Simulation summary

Crystal & Symmetry & Theory & V/N [Å³ per atom] \\
\hline
LiNbSe3 & R3c & HSE & 22 \\